Calculated properties

According to ωB97M-V//r2SCAN+rVV10, SiH2(NHtBu)2 adsorbed on bare wurtzite ZnO(10-10) (coverage 0.54 per nm², reacted: split into SiC8H21N2 (on O and Zn) and H (on Zn), 1 Si-H bond opened) (remark: not checked against measurements; other products may be lower) has an adsorption energy of the reacted state relative to the gas-phase molecule (negative if exothermic) of -3.27 eV.
According to HSE06 on r2SCAN geometries, an O atom (bonded to 1 In, 1 Ga and 1 Zn; 3.25 Å from the defect) at an O vacancy holding two H (charge 0; as one H on metal and a hydroxyl; the missing O was bonded to 2 In and 1 Ga; nearest metals Ga at 1.9 Å, In at 2.3 Å, In at 2.5 Å, Zn at 3.2 Å and Zn at 3.8 Å) in amorphous In-Ga-Zn-O (In:Ga:Zn = 5:1:6) (remark: such values missed their lab check; a learned potential made the glass; it may ionize in a larger cell) has a ¹⁷O C_Q of 4.09 MHz.
At the LAK on r2SCAN geometries level, an O atom (bonded to 2 In and 1 Ga; 2.71 Å from the defect) at interstitial H (charge -1; as H on metal; nearest metals Ga at 1.5 Å, Ga at 2.6 Å, Ga at 2.9 Å, In at 2.9 Å and Ga at 3.0 Å) in a-In-Ga-O (cation ratio In:Ga = 1:1) (remark: such values missed their lab check; a learned potential made the glass; usually not the lowest form at this charge; includes a lasting rearrangement of the glass) shows a ¹⁷O C_Q of 6.48 MHz.
According to r2SCAN, a complex of C replacing O and Zr replacing Al in alpha-Al2O3 (charge +1, C1 symmetry, atom: the defect's C, with 1 O, 3 Al and 1 Zr as neighbours) has an ωE (stiffest axis, all other atoms clamped) of 819 1/cm, a single-atom vibrational frequency along the axis of intermediate stiffness with all other atoms frozen of 726 1/cm and a single-atom vibrational frequency in the softest direction with all other atoms frozen of 567 1/cm.
At the LDA level, GaN in the NaCl (B1) structure containing 25% chromium on the metal sites (0 GPa, Ga36Cr12N48 quasirandom supercell, single configuration) (remark: not checked against measurements; an electronic state is unsure) shows a lattice constant a of 4.167 Å.
According to r2SCAN+rVV10 on rescaled r2SCAN geometries, phosphorus trapped by the molybdenum vacancy in MoN (molybdenum nitride) in Pnma, #62 (remark: not checked against measurements; the small cell strains the interstitial, raising its energy) has a common logarithm of the vacancy content per matrix atom that puts half of the P in P–vacancy complexes at 100 °C of -28.9, a common logarithm of the vacancy content per matrix atom that puts half of the P in P–vacancy complexes at 400 °C of -16.1 and a common logarithm of the vacancy content per matrix atom that puts half of the P in P–vacancy complexes at 800 °C of -10.1.
According to PBEsol with a finer k-mesh on r2SCAN+rVV10 geometries, a shorted capacitor of wurtzite Zn0.67Mg0.33O (0001) between W(110) electrodes (8 cation planes thick, ordered alloy with zigzag chains of the rarer cation, bcc W strained to fit the film, single domain) (remark: the same calculation in HSE06 missed its lab check; the electrode is strained by up to 5.7%; an interface reacted; carriers spilled into the film in r2SCAN+rVV10, so barriers and fields reflect a pinned band edge, not the interface) has an n-type SBH (polarization away from the interface) of -0.83 eV, an electron Schottky barrier height with polarization pointing toward the interface of -0.22 eV, a p-type Schottky barrier with polarisation pointing away from the interface of 2.44 eV and a hole barrier height for polarization directed toward the interface of 1.83 eV.
At the level of a mean-field microkinetic model on RPBE//rev-vdW-DF2 (worse than guessing on published processes), the thermal ALD process for CoSi2 with CoH(PF3)4 as the first precursor and SiH4 as the second reactant on Co- and Si-co-terminated CoSi2(110) (doses: 10 Pa for 2 s then 100 Pa for 10 s, with 5 s purges) (remark: this model missed its lab check; growth from the precursor alone may be false; some by-products' volatility is assumed; no growth of CoSi2; that may be false, as this functional puts deposition too far uphill) shows a net growth per cycle (GPC) of Co at 200 °C of 0.00 atoms/nm², a net growth per cycle (GPC) of Si at 200 °C of 0.00 atoms/nm², a net growth per cycle (GPC) of Co at 300 °C of 0.00 atoms/nm², a net growth per cycle (GPC) of Si at 300 °C of 0.00 atoms/nm², a net growth per cycle (GPC) of Co at 400 °C of 0.00 atoms/nm² and a net growth per cycle (GPC) of Si at 400 °C of 0.00 atoms/nm².
At the HSE06 level, Os replacing Zr in monoclinic ZrO2 (charge -3, spin 1/2, about C1 symmetry, nucleus: Zr with 7 O at 2.05 to 2.36 Å, 3.65 Å from the atom with the most spin) (remark: hardly checked against measurements for such a metal; this charge is never the stable one; the isotropic part is numerically unsure by about 3 MHz; the isotropic part lacks core polarization) shows an a_iso(⁹¹Zr) of -5.26 MHz.
According to r2SCAN, a Ga atom (bonded to 4 O; 3.13 Å from the defect) at an O vacancy holding two H (charge 0; as two H on metals; the missing O was bonded to 2 Ga and 1 Zn; nearest metals Ga at 1.7 Å, Ga at 1.9 Å, Zn at 2.0 Å, Zn at 3.0 Å and Ga at 3.1 Å) in a-Ga-Zn-O (cation ratio Ga:Zn = 2:1) (remark: such values missed their lab check; a learned potential made the glass; the sign means little, as η is near 1) has a quadrupole interaction constant C_Q of the ⁷¹Ga nucleus of -12.8 MHz and an electric field gradient asymmetry parameter of 0.92.
At the ωB97M-V//r2SCAN+rVV10 level, the reaction HfH4* → Hf vacancy + HfH4(g) at a top Hf atom (originally bonded to 6 F; already out on the surface, 6.3 Å from its lattice site) on fluorinated (-111)-oriented slab of monoclinic HfO2 with 18.3 × 10¹⁴ fluorine atoms per cm² (after surface restructuring, in a cell of 1.31 nm²) (remark: not checked against measurements; the last uptake includes an O atom's return to its site; the surface has many rebuilt forms, and lower ones may exist; the surface is metastable, as it has a lower form) shows an E_des of the etch product of 3.71 eV.
At the HISS level, interstitial carbon close to the interface of SiO2 with the (11-20) face of 4H-SiC (0.7 Å into the amorphous SiO2 from interface 2, bonded to 1 C + 1 O at charge +2, bonded to 1 O + 2 Si at charge -2, Fermi level at the VBM of 4H-SiC, against graphite) (remark: one site in one model; includes a wider rearrangement of the stack; the defect moves or rebonds away from this site; its depth differs with its charge; not checked against measurements) shows a ΔEf, charge state -2 of 10.38 eV.
According to r2SCAN+rVV10, the ligand transfer F* + SiF2Cl2 → Cl* + SiF3Cl, which hands Cl to a top Hf atom (originally bonded to 5 F and 3 O) on fluorinated monoclinic HfO2(-111), with 18.3 F per nm² (1.31 nm² cell) (remark: not checked against measurements; other bonds change too; the product has a lower form; the starting site has a lower form; the surface is metastable, as it has a lower form) has an E_rxn, isolated reactants to isolated products of 0.73 eV and a ΔE_des of the gaseous product of 0.85 eV.
At the r2SCAN level, a complex of B replacing Si and Ti replacing Si in β-Si3N4 in P6_3/m, #176 (lowest-energy configuration for each charge state) (remark: not checked against measurements) shows a (1-/0) level relative to the valence band maximum of 0.32 eV, a dε(0/-1)/dP, referenced to the VBM of 0 meV/GPa and a pressure coefficient of EC − ε(0/-1) of 14 meV/GPa.
According to LAK on r2SCAN geometries, an O atom (neighbours In at 2.06 Å (which has 4 O), In at 2.15 Å (6 O), In at 2.29 Å (6 O); 2.64 Å from the defect) at interstitial H (charge -1; as H on metal; nearest metals Zn at 1.8 Å, In at 2.0 Å, In at 2.1 Å, Zn at 2.9 Å and Zn at 2.9 Å) in amorphous In-Zn oxide (In:Zn = 1:2) (remark: such values missed their lab check; a learned potential made the glass; usually not the lowest form at this charge; includes a lasting rearrangement of the glass) has a ¹⁷O C_Q of 4.39 MHz and an electric field gradient asymmetry parameter of 0.47.
At the harmonic transition-state theory on rev-vdW-DF2 level, the reaction MoCp2Cl2* → MoCp2Cl* + Cl* on Mo(110) precovered with 11.4 O per nm² (1.75 nm² of surface per periodic cell) (remark: this method missed its lab check on clean surfaces' barriers; the layer has a lower arrangement that the search missed; the barrier may be far too high, as the path may not begin at the reactant's lowest pose; the layer rearranges into a higher form than its reference, and a lower one may exist; any barrier to entering the layer is left out; no saddle was found on the path; may be too fast, as any rise to the separated fragments isn't counted) shows a log10 of the reactive uptake coefficient at 300 °C, excluding site blocking by the layer of 0.0.